r²SCAN on HSE06 geometries predicts that germanium on the phosphorus site (GeP) in zinc-blende InP (charge 0, spin 1/2, about C1 symmetry, nucleus: P with 4 In at 2.55 to 2.58 Å, 4.13 Å from the atom with the most spin) (remark: sensitive to the k-mesh) has a net spin on the atom (in its Voronoi cell) of 0.042 electrons.
DFT-r2SCAN gives tin diffusing by the vacancy mechanism in Pd2Si [P-62m, #189] (on the Pd sublattice, in a pair with one Pd vacancy) a Bader charge of Sn (in the lowest state) of 0.62 e, a magnetic moment of Sn (in the lowest state) of 0 μB, a relaxation volume (in the lowest state) of 9.0 Å³, a shortest Sn-Pd distance (in the lowest state) of 2.63 Å and a shortest Sn-Si distance (in the lowest state) of 2.85 Å.
rev-vdW-DF2 gives C2H4 on clean Ti(0001) (molecular adsorbate, areal density 0.84 nm⁻²) (remark: the program warned about an electronic state; at best metastable, as a reacted form is lower in r2SCAN+rVV10) a shortest bond from adsorbate C to surface Ti of 2.21 Å.
HSE06 on r²SCAN geometries predicts that an H atom (neighbours Zn at 1.69 Å (which has 5 O), Ga at 1.77 Å (4 O); nearest O at 2.34 and 2.58 Å) at an O vacancy holding one H (charge -1; as H on metal; the missing O was bonded to 1 In, 2 Ga and 1 Zn; nearest metals Ga at 1.8 Å, In at 1.9 Å, Ga at 2.3 Å, Zn at 2.3 Å and Ga at 3.5 Å) in amorphous mixed oxide of indium, gallium and zinc in the atomic proportions 3:2:1 (remark: such values missed their lab check, which had only other elements; a learned potential made the glass; metals trap two of the electrons, and in HSE06 such forms are almost never as stable as charge +1) has a quadrupole coupling C_Q of ²H of 0.068 MHz and a field-gradient asymmetry η of 0.17.
PBE0-D3(BJ)/SMD//B3LYP-D4 predicts that the aqueous cleavage of the Si-O bond of SiF-O at a corner of the prism Si6O9, on the edge between its two triangles, whose other corners bear H (a cluster model of SiO2) by acid hydrolysis with H3O⁺ (associative attack at 1 molar etchant, with 3 more water molecules included explicitly) (remark: this method missed its lab check; probably too high, as the hydronium must stay beside the bond) has a Gibbs energy of the reactant complex relative to the separated reactants (25 °C) of 32.5 kJ/mol, a Gibbs energy of the first transition state relative to the separated reactants (Si-O forms, 25 °C) of 73.8 kJ/mol, a Gibbs energy of the first intermediate relative to the separated reactants (adduct, 25 °C) of 69.2 kJ/mol, a Gibbs energy of the second transition state relative to the separated reactants (Si-O forms, 25 °C) of 97.4 kJ/mol, a Gibbs energy of the second intermediate relative to the separated reactants (adduct, 25 °C) of 93.0 kJ/mol and a Gibbs energy of the third intermediate relative to the separated reactants (adduct, 25 °C) of 104.4 kJ/mol.
HISS predicts that F on O's site in HfZrO4 [Pc] (on the O site with 1 Hf + 2 Zr neighbours at a mean 2.11 Å, net spin 1 μB at charge 0 and 0 μB at charge -1) has a mass-weighted displacement ΔQ between the charge states (0/-1) of 4.71 amu^½ Å and a largest displacement of an atom between the charge states (0/-1) of 0.48 Å.
harmonic transition-state theory on r²SCAN+rVV10//rev-vdW-DF2 gives the decomposition of adsorbed Rh(cyclo[CCHCHCHCH])(C2H4)2 to adsorbed Rh(C2H4)2 and adsorbed cyclo[CCHCHCHCH] on the Al/Rh termination of RhAl(110) (remark: the same calculation in rev-vdW-DF2 missed its lab check on barriers; an adsorbate's ring lies on the surface, and has nearly left its metal) a log10 of the forward rate constant in s⁻¹ (200 °C) of 6.3, a log10 of the forward rate constant in s⁻¹ (300 °C) of 7.5 and a log10 of the forward rate constant in s⁻¹ (400 °C) of 8.4.
r²SCAN on HSE06 geometries predicts that tin on the lanthanum site (SnLa) in hexagonal La2O3 [P-3m1, #164] (charge 0, spin 1/2, about C3v symmetry, nucleus: O with 1 Sn at 2.09 Å and 3 La at 2.46 to 2.56 Å, 2.09 Å from the atom with the most spin, mean of 3 alike) (remark: this charge is never the stable one) has a quadrupole coupling eQVzz/h of ¹⁷O of -3.88 MHz and a net spin on the atom (in its Voronoi cell) of 0.118 electrons.
PBEsol on HSE06 geometries predicts that the hafnium–calcium complex (HfY–CaY) in cubic O3Y2 (charge -1, spin 1/2, on the Y site with 6 O at a mean 2.28 Å and the Y site with 6 O at a mean 2.28 Å, about C1 symmetry, nucleus: Ca with 6 O at 2.35 to 2.46 Å, part of the defect, 5.4 Å from the atom with the most spin) (remark: the isotropic part lacks core polarization) has an isotropic ⁴³Ca hyperfine coupling a of -1.50 MHz and an axial ⁴³Ca hyperfine coupling b (A∥ = a + 2b) of -0.02 MHz.
rev-vdW-DF2 gives the band of the bend of OH bonded to Si (the lower in wavenumber of 2 such; one mode per cell) at the reacting site after the step O-HfCl3* + tBuOH → O-HfCl2(OtBu)* + HCl (earlier: HfCl4 binds at O-H and loses Cl as HCl) on low-cristobalite SiO2(101) (single-silanol coverage: 4.9 nm⁻²) (simulation cell of 1.6 nm²) (remark: not checked against measurements; the product may have lower forms) an infrared intensity (per cell, field normal to the surface) of 81 km/mol.
DFT-HSE06 gives interstitial H near the polar-face SiO2/4H-SiC interfaces, model 3 (2.0 Å into the amorphous SiO2 from interface 2, the C face, (000-1), of 4H-SiC against SiO2, bonded to 1 C at charge +1, bonded to 1 C at charge -1) (remark: one site in one model; a metastable level; includes a wider rearrangement of the stack; its rebonding leaves an atom further out short of a bond; the H stays a proton, with its electrons on the stack's own atoms; its depth differs with its charge; this method missed its lab check; includes rebonding) a vertical level above valence band of 4H-SiC (charge 0 to -1) of 2.71 eV, a relaxation energy after the vertical transition (charge 0 to -1) of 2.29 eV and a mass-weighted displacement ΔQ between the charge states (0/-1) of 13.4 amu^½ Å.
optB88-vdW//rev-vdW-DF2 predicts that adsorbed atomic H on Si-terminated, (112)-oriented tetragonal WSi2 predosed with O to a coverage of 12.1 × 10¹⁴ atoms/cm² (A = 1.24 nm²) (remark: the same calculation in rev-vdW-DF2 missed its lab check on clean surfaces; the surface itself rearranges; the layer rearranges into a higher form than its reference, and a lower one may exist; may include a further rebuilding of the surface) has a formation energy (against H2(g)) of -0.02 eV and a change in adsorption energy from the clean surface (positive if weaker) of 0.56 eV.
rev-vdW-DF2 gives the K adatom on free-standing penta-PdSe2 monolayer (remark: not checked against measurements) a binding energy of the free neutral atom to the sheet (positive if bound) of 1.90 eV.
rev-vdW-DF2//r²SCAN+rVV10 gives the reaction Zr(N2H4)2* + 4 F* → Zr vacancy + ZrF4(N2H4)2(g) at a top Zr atom (originally bonded to 6 F) on β-ZrF4 (100) surface (cell area 1.54 nm²) (remark: not checked against measurements; a state may be metastable) a desorption energy of the etch product of 3.32 eV.
HISS gives an O vacancy with added H near the interface of Al2SiO5 on GaN(0001) (0.8 Å into the amorphous Al2SiO5 from interface 1, the Ga face, (0001), of GaN against Al2SiO5) (remark: one site in one model; a lower structure may be missing; the passivant doesn't stay bonded at the defect; not checked against measurements) a passivation reaction energy (negative if exothermic) exchanging atoms with H2 molecules (Fermi level at mid-gap of GaN) of -0.93 eV.
DFT-r2SCAN gives an O atom (bonded to 1 In and 3 Zn; 2.56 Å from the defect) at an O vacancy holding one H (charge -1; as H on metal; the missing O was bonded to 1 In and 3 Zn; nearest metals Zn at 1.5 Å, Zn at 1.9 Å, In at 2.2 Å, Zn at 2.7 Å and Zn at 2.9 Å) in amorphous In-Zn oxide (In:Zn = 1:3) (remark: not checked against measurements; a learned potential made the glass; it may ionize in a larger cell; metals trap two of the electrons, and in HSE06 such forms are almost never as stable as charge +1; without the cell's charged background, about 0.2 eV higher per unit of positive charge; with the core hole its sign may differ) an initial-state O 1s binding-energy shift (relative to its element's mean in the defect-free film) of -0.06 eV and an initial-state O 1s binding-energy shift (relative to the same atom without the defect) of 0.09 eV.
r²SCAN+rVV10//rev-vdW-DF2 predicts that the reaction Ru(Me-amd)2(CO)2* → Ru(CH3NC(CH3)NCH2)(Me-amd)(CO)2* + H* on Al-terminated RuAl(100) precovered with 14.9 Al per nm² (1.61 nm² cell, Me-amd: N,N'-dimethylacetamidinate) (remark: the same calculation in rev-vdW-DF2 missed its lab check on clean surfaces' barriers; the surface itself rearranges; the layer is metastable) has an activation barrier from the adsorbed reactant of 1.67 eV and an energy of the transition state relative to the gas-phase reactant of -0.84 eV.
DD-PBE0 on HSE06 geometries gives the silicon–silicon complex (SiAl–SiAl) in θ-Al2O3 [C2/m, #12] (charge -1, spin 1/2, on the Al site with 4 O at a mean 1.77 Å and the Al site with 6 O at a mean 1.93 Å, about Cs symmetry, nucleus: Si with 3 O at 1.67 to 1.70 Å and 1 Si at 2.23 Å, part of the defect and with the most spin) (remark: this charge is never the stable one; the isotropic part lacks core polarization) an isotropic ²⁹Si hyperfine coupling a of -80.3 MHz and an axial ²⁹Si hyperfine coupling b (A∥ = a + 2b) of -18.6 MHz.
ωB97M-V//ωB97X-D3(BJ) predicts that gas-phase Cu(dmap)2 + OH ⟶ Cu(CH3N(CH3)CHCH(CH3)O)(dmap) + H2O (dmap: 1-dimethylamino-2-propoxide) (remark: this method missed its lab check on activation energies; spin-contaminated) has an activation enthalpy at 298 K (from separated reactants, singlet path) of -9.7 kJ/mol.
HSE06 on r²SCAN geometries predicts that an In atom (bonded to 5 O at 2.04 to 2.19 Å) in amorphous mixed oxide of indium, gallium and zinc in the atomic proportions 4:1:1 (pristine, quenched model 7) (remark: such values missed their lab check, which had only other elements; a learned potential made the glass) has a quadrupole coupling C_Q of ¹¹⁵In of 174 MHz.
HSE06 on r²SCAN geometries gives an O atom (bonded to 2 In and 2 Ga; 3.92 Å from the defect) at an O vacancy with one H 3.4 Å away (charge -1; as H on metal; the missing O was bonded to 3 In and 1 Zn; the metals nearest to the vacant site are Ga at 1.6 Å, In at 1.7 Å, In at 2.4 Å, Zn at 3.0 Å and In at 3.6 Å) in amorphous mixed oxide of indium, gallium and zinc in the atomic proportions 2:1:1 (remark: such values missed their lab check; a learned potential made the glass; metals trap two of the electrons, and in HSE06 such forms are almost never as stable as charge +1) a quadrupole coupling C_Q of ¹⁷O of -2.62 MHz.
ωB97M-V//r²SCAN+rVV10 gives the reaction Al(HCOO)* + 2 F* → Al vacancy + AlF2(HCOO)(g) at a top Al atom (originally bonded to 5 F) on alpha-AlF3(11-20) (cell area 1.39 nm²) (remark: not checked against measurements) a desorption energy of the etch product of 4.65 eV.
r²SCAN+rVV10 predicts that the reaction Ca(CO)2* + 2 F* → Ca vacancy + CaF2(CO)2(g) at a top Ca atom (originally bonded to 7 F) on CaF2(111) surface (cell area 1.52 nm²) (remark: not checked against measurements; a state may be metastable) has a desorption energy of the etch product of 3.33 eV.
r²SCAN on r²SCAN+rVV10 geometries predicts that a Cl atom (bonded to 3 W of the surface) of the adsorbed product of the step SiCl4 → SiCl3* + Cl* on bare (110)-oriented tungsten surface (at a coverage of 0.88/nm²) (remark: the product may have lower forms) has a Bader charge of Cl (ground state) of -0.63 e, a Bader charge of Cl (with the core hole, counting its charge) of -0.12 e and an adsorbate's gain of Bader electrons with the core hole (which overstates the charge transfer) of 0.54.
DFT-HSE06 gives Pt on Si's site next to interstitial Li in diamond cubic Si [Fd-3m] (net spin 1 μB at charge 0 and 2 μB at charge -1) (remark: the spin is unsure; such barriers missed their lab check, and real ones can be far lower) a classical capture barrier from the configuration-coordinate curves (electron capture at charge 0) of 0.04 eV, a Marcus capture barrier (electron capture at charge 0) of 0.04 eV and a Marcus capture barrier (hole capture at charge -1) of 1.49 eV.
RPBE//r²SCAN+rVV10 gives the reaction 1/2 O2(g) → O(surface) on initially bare Ag(100), after adsorbing 0.8 O per nm² (1.33 nm² cell) (remark: r2SCAN+rVV10 missed its lab check) a mean reaction energy (from zero up to this coverage) of -0.29 eV.
r²SCAN+rVV10//rev-vdW-DF2 predicts that the elementary step *SiHCH3 → *SiCH3 + *H on the Ni/Si-terminated (010) facet of NiSi in the cell setting with b < a < c (remark: not checked against measurements) has a reaction energy (each species adsorbed separately) of -0.15 eV.
DFT-r2SCAN predicts that C_i migration in NNb [P-6m2, #187] (in its stable configuration C displaces N and occupies its site, at the highest-energy transition state for 3D diffusion, C coordinated by 3 Nb and 4 N) (remark: rough, from a coarse k-mesh) has a relaxation volume of 11.3 Å³.
LAK with a full core hole on r²SCAN geometries gives an O atom (neighbours Ga at 1.83 Å (which has 4 O), Ga at 1.89 Å (4 O), Ga at 1.94 Å (5 O)) in non-crystalline Ga2O3 (melt-quench model no. 6, without defects, 1 eV smearing, energy calibration from the experimental ZnO peak position) (remark: such values missed their lab check; a learned potential made the glass) an onset of the O K-edge absorption (where the cross-section reaches 0.25 Mb) of 533.03 eV, a centroid of the O K-edge absorption (over 528 to 548 eV) of 538.77 eV, a peak energy of the O K-edge absorption (1st of 2 peaks) of 535.2 eV and a peak energy of the O K-edge absorption (2nd of 2 peaks) of 539.4 eV.
HSE06 ΔSCF on r²SCAN geometries gives the fluorine–beryllium complex (F_i–Be_Ga) in wurtzite GaN (charge 0, atom: Be with 1 F at 1.62 Å and 3 N at 1.72 to 1.79 Å, part of the defect) (remark: such values missed their lab check, which had only other elements) a core-level Be 1s binding-energy shift (relative to Be on Ga's site at charge -1) of 0.83 eV.
TASK on r²SCAN geometries predicts that AlN (hexagonal, P63mc) with 2.78% C occupancy on the Al site (1.3×10²¹ cm⁻³) (neutral dopant array, unrelaxed cell (undoped r2SCAN lattice), site symmetry m, SOC off) (remark: not checked against measurements; other states lie between the host-like edges) has a calculated gap between the doped cell's filled and empty bands (at the sampled k-points) of 2.280 eV.
RPBE predicts that Pd at the coincidence interface of Ru(0001) with β-Si3N4(0001) (solute coverage 1 atom per 1.58 nm², 25:3 coincidence cell, 30° rotation, Si3N4 strained 2.6% and 2.6%) (remark: the same calculation in r2SCAN missed its lab check; an idealized interface, with no sites tried inside the Si3N4; the fracture surfaces are metastable; includes a transfer of charge that parted faces wouldn't have) has a Rice-Wang change in the work of separation per solute atom (negative if embrittling) (solute on the Si3N4 fracture surface) of 0.55 eV.